Computed values

## BaSrAgBi [F-43m, no. 216]
r2SCAN meta-GGA results
remark: doubtful: the gap is so narrow that the bands may be inverted
hole effective mass mh* harmonically averaged over directions: 0.186 mₑ

## RbCrSe2 [R-3m, no. 166]
mBEEF results
hole effective mass mh* harmonically averaged over directions: 0.659 mₑ
max. atomic spin moment ms: 3.256 μ_B

## ordered ZnAl1.5In0.5SiN4 [C2, no. 5]
DFT (PBEsol) results
remark: doubtful: it relaxed to a cell whose proportions differ from the given one's by over 8%
hole effective mass mh* harmonically averaged over directions: 0.865 mₑ
mixing energy relative to ZnAl2SiN4 and ZnIn2SiN4 in the I-42m structure: 14.00 meV per atom

## CsTiSeS2 [P-1, no. 2]
GAM results
hole effective mass mh* harmonically averaged over directions: 1.411 mₑ

## GaSF [Pnnm, no. 58], sheet, 4 layers
HISS results
remark: doubtful
hole effective mass mh* harmonically averaged over directions: 5.378 mₑ

## NbV3O10 [P1, no. 1]
r2SCAN meta-GGA results
remark: doubtful
hole effective mass mh* harmonically averaged over directions: 2.188 mₑ

## GaAlSSe2 [Cc, no. 9]
MS1 results
hole effective mass mh* harmonically averaged over directions: 0.643 mₑ

## Ba4As2Se [Fd-3m, no. 227]
PBEsol+D3(BJ) results
hole effective mass mh* harmonically averaged over directions: 1.349 mₑ

## TiRhAs [F-43m]
SCAN+rVV10 results
hole effective mass mh* harmonically averaged over directions: 0.530 mₑ

## ordered Mg0.75Hg0.25Se [P-43m, no. 215]
WC results
hole effective mass mh* harmonically averaged over directions: 0.362 mₑ
isotropic shear modulus μ (Hill approximation): 12.81 GPa
Hill-averaged Young's modulus: 35.39 GPa
elastic stiffness coefficient c11: 59.12 GPa
elastic stiffness coefficient c12: 44.90 GPa
elastic stiffness coefficient c44: 18.99 GPa

## BeAg2SiTe4 [I-4, no. 82]
DFT (PBEsol) results
hole effective mass mh* harmonically averaged over directions: 0.205 mₑ
isotropic shear modulus μ (Hill approximation): 20.96 GPa
Hill-averaged Young's modulus: 55.63 GPa
elastic stiffness coefficient c11: 74.58 GPa
elastic stiffness coefficient c12: 44.66 GPa
elastic stiffness coefficient c13: 44.76 GPa

## Ag2ZnSiO4 [I-4, no. 82]
DFT-LDA results
hole effective mass mh* harmonically averaged over directions: 2.272 mₑ

## BaSr5S3I6 [Cm, no. 8]
r2SCAN+D3(BJ) results
hole effective mass mh* harmonically averaged over directions: 0.872 mₑ
mixing energy relative to Sr2SI2 and Ba2SI2 in the R-3m structure: 4.011 meV per atom

## Tl3InSc4O8 [Pm, no. 6]
DFT (PBEsol) results
hole effective mass mh* harmonically averaged over directions: 2.289 mₑ
mixing energy relative to TlScO2 and InScO2 in the Ima2 structure: -0.868 meV per atom

## InTaOBr4 [C2, no. 5], sheet, 4 layers
DFT (PBEsol) results
hole effective mass mh* harmonically averaged over directions: 0.384 mₑ

## CaMgMo2O8 [P422, no. 89]
HSE06 hybrid DFT results
remark: doubtful
hole effective mass mh* harmonically averaged over directions: 1.729 mₑ

## Hf4PtS10 [C2/m, no. 12]
rVV10 results
hole effective mass mh* harmonically averaged over directions: 0.931 mₑ
isotropic shear modulus μ (Hill approximation): 21.89 GPa
Hill-averaged Young's modulus: 55.22 GPa
Poisson's ratio (Voigt–Reuss–Hill average): 0.261

## carbon dioxide [C2, no. 5]
WC results
remark: doubtful
hole effective mass mh* harmonically averaged over directions: 3.506 mₑ

## ordered IrSbTe0.25S0.75 [R3, no. 146]
DFT (PBEsol) results
hole effective mass mh* harmonically averaged over directions: 0.414 mₑ
mixing energy relative to IrSbTe and IrSbS in the P213 structure: 53.84 meV per atom

## ordered Sr0.5Ca1.5SCl2 [Pm, no. 6]
rVV10 results
hole effective mass mh* harmonically averaged over directions: 1.017 mₑ
isotropic shear modulus μ (Hill approximation): 14.20 GPa
Hill-averaged Young's modulus: 36.15 GPa
highest phonon frequency at q = 0 for the cell used in the calculation: 273.3 cm⁻¹
mixing energy relative to Ca2SCl2 and Sr2SCl2 in the R-3m structure: 6.703 meV per atom
Poisson's ratio (Voigt–Reuss–Hill average): 0.273

## ordered AlP0.25As0.25Sb0.5 [P3m1, no. 156]
DFT (PBEsol) results
hole effective mass mh* harmonically averaged over directions: 0.262 mₑ
isotropic shear modulus μ (Hill approximation): 32.71 GPa
Hill-averaged Young's modulus: 83.72 GPa
elastic stiffness coefficient c11: 110.8 GPa
elastic stiffness coefficient c12: 42.34 GPa

## ordered Ge2ZnO2Br1.5Cl0.5 [P1, no. 1]
rev-vdW-DF2 results
remark: doubtful
hole effective mass mh* harmonically averaged over directions: 1.262 mₑ

## Y2C3N6 [C2/m, no. 12]
GLLB-SC results
remark: doubtful
hole effective mass mh* harmonically averaged over directions: 1.966 mₑ

## ScGa2CrO6 [R3]
mBJ results
remark: doubtful
hole effective mass mh* harmonically averaged over directions: 3.930 mₑ

## Ca3MgS2O2 [Cmmm]
r2SCAN meta-GGA results
hole effective mass mh* harmonically averaged over directions: 0.837 mₑ
isotropic shear modulus μ (Hill approximation): 52.44 GPa
Hill-averaged Young's modulus: 127.8 GPa
Poisson's ratio (Voigt–Reuss–Hill average): 0.218
aggregate compressional wave velocity VP: 7.254 km/s
polycrystalline transverse sound velocity: 4.355 km/s

## ordered In0.2Al0.8As0.4Sb0.6 [Cm, no. 8]
optB88-vdW results
remark: doubtful
hole effective mass mh* harmonically averaged over directions: 0.177 mₑ

## BeZnSn2As4 [I-4, no. 82]
vdW-DF3-opt2 results
hole effective mass mh* harmonically averaged over directions: 0.068 mₑ

## Ca4PBr5 [C2/m, no. 12]
DFT (PBEsol) results
remark: doubtful
hole effective mass mh* harmonically averaged over directions: 0.788 mₑ

## LaLuW3O12 [Cc, no. 9]
BEEF-vdW results
hole effective mass mh* harmonically averaged over directions: 5.300 mₑ
median of the optical transition energies: 7.805 eV

## Ca2NbN3 [C2/c, no. 15]
DFT (PBEsol) results
hole effective mass mh* harmonically averaged over directions: 0.557 mₑ
isotropic shear modulus μ (Hill approximation): 51.88 GPa
Hill-averaged Young's modulus: 136.7 GPa
Poisson's ratio (Voigt–Reuss–Hill average): 0.317
aggregate compressional wave velocity VP: 7.013 km/s
polycrystalline transverse sound velocity: 3.627 km/s

## SnPt2O6 [C2/m, no. 12]
rVV10 results
hole effective mass mh* harmonically averaged over directions: 2.089 mₑ
isotropic shear modulus μ (Hill approximation): 49.67 GPa
Hill-averaged Young's modulus: 124.5 GPa
Poisson's ratio (Voigt–Reuss–Hill average): 0.254

## Sr4BiTe2Br [I4/mmm, no. 139]
r2SCAN+D3(BJ)-ATM results
hole effective mass mh* harmonically averaged over directions: 0.441 mₑ